At the r²SCAN+D3(BJ) level, a neutral S vacancy (site 7 of 8) in Hf2TaSnS8 (hafnium tantalum tin sulfide) [P3m1] (supercell of 48 atoms) shows an average nearest-neighbor outward relaxation at the defect site of 0.001 angstrom and a maximum change in position of a host atom of 0.039 angstrom.
According to r2SCAN meta-GGA, a neutral Fe vacancy in HfFe2Ge [Fm-3m] (32-atom cell) (remark: doubtful) has an average nearest-neighbor outward relaxation at the defect site of -0.083 angstrom and a maximum change in position of a host atom of 0.206 angstrom.
According to r2SCAN meta-GGA, a neutral N vacancy in RbC2N2I3 [Pmmn] (32-atom cell) has an average nearest-neighbor outward relaxation at the defect site of -0.792 angstrom and a maximum change in position of a host atom of 0.865 angstrom.
At the r2SCAN meta-GGA level, a neutral Sc vacancy in Y2ScZn intermetallic [P4mm] (supercell of 32 atoms) shows an average nearest-neighbor outward relaxation at the defect site of -0.419 angstrom and a maximum change in position of a host atom of 0.423 angstrom.
At the r2SCAN meta-GGA level, a neutral Ti antisite on the Ta site in Ti3TaWC5 (titanium tantalum tungsten carbide) [R3m] (supercell of 40 atoms) shows an average nearest-neighbor outward relaxation at the defect site of -0.015 angstrom and a maximum change in position of a host atom of 0.021 angstrom.
According to r2SCAN meta-GGA, a neutral Sc-on-Zn antisite in ScCoPdZn [F-43m] (32-atom cell) has an average nearest-neighbor outward relaxation at the defect site of 0.007 angstrom and a maximum change in position of a host atom of 0.064 angstrom.
At the r2SCAN meta-GGA level, a neutral As vacancy (site 6 of 6) in Ga3Al5As8 (gallium aluminum arsenide) [Cm] (supercell of 32 atoms) shows an average nearest-neighbor outward relaxation at the defect site of -0.176 angstrom and a maximum change in position of a host atom of 0.524 angstrom.
At the r²SCAN+D3(BJ) level, a neutral Hf antisite on the Zr site (site 2 of 2) in Zr2Hf3SSe9 [P3m1] (supercell of 45 atoms) shows an average nearest-neighbor outward relaxation at the defect site of -0.019 angstrom and a maximum change in position of a host atom of 0.020 angstrom.
At the r2SCAN meta-GGA level, a neutral Sc vacancy (site 2 of 2) in Sc3GaAl2N6 (scandium gallium aluminum nitride) [P-3m1] (supercell of 48 atoms) shows an average nearest-neighbor outward relaxation at the defect site of 0.077 angstrom and a maximum change in position of a host atom of 0.096 angstrom.
According to r2SCAN meta-GGA, a neutral Te vacancy in Y4N2STe2 [C2/m] (supercell of 27 atoms) has an average nearest-neighbor outward relaxation at the defect site of 0.027 angstrom and a maximum change in position of a host atom of 0.288 angstrom.
According to r²SCAN+D3(BJ), a neutral S vacancy (site 5 of 8) in Hf2ZrNbS8 [Pm] (24-atom cell) has an average nearest-neighbor outward relaxation at the defect site of 0.059 angstrom and a maximum change in position of a host atom of 0.094 angstrom.
At the GGA-PBEsol level, a neutral Cd-on-Tl antisite in TlCdSb [Pnma] (24-atom cell) shows an average nearest-neighbor outward relaxation at the defect site of -0.021 angstrom and a maximum change in position of a host atom of 0.298 angstrom.
According to r2SCAN meta-GGA, a neutral Nb antisite on the Ti site in TiTaNb2N4 (titanium tantalum niobium nitride) [P4mm] (supercell of 32 atoms) has an average nearest-neighbor outward relaxation at the defect site of 0.053 angstrom and a maximum change in position of a host atom of 0.144 angstrom.
According to r2SCAN meta-GGA, a neutral O vacancy (2-fold site) in FeBiO4 (iron bismuth oxide) [I41md] (supercell of 36 atoms) (remark: doubtful: the cells may be in different spin or electronic states, so their differences needn't come from the stated change) has an average nearest-neighbor outward relaxation at the defect site of 0.323 angstrom and a maximum change in position of a host atom of 0.424 angstrom.
According to r2SCAN meta-GGA, a neutral La antisite on the Ga site (12-fold site) in Mg2La3Ga9 intermetallic [C2/m] (supercell of 28 atoms) has an average nearest-neighbor outward relaxation at the defect site of 0.118 angstrom and a maximum change in position of a host atom of 0.222 angstrom.
At the r2SCAN meta-GGA level, a neutral Se vacancy in ScZrPSe [R3m] (52-atom cell) shows an average nearest-neighbor outward relaxation at the defect site of 0.052 angstrom and a maximum change in position of a host atom of 0.165 angstrom.